Computed values

compound  space group  method  ΔE_f [eV atom⁻¹]
hexagonal AcSi3  P63/mmc  r2SCAN meta-GGA  -0.33
Pb7GeS8  P213  r2SCAN+rVV10  -0.60
monoclinic BeMo2O7  C2  r2SCAN meta-GGA  -2.20
BiTaO4  C2/c  vdW-DF-cx  -2.31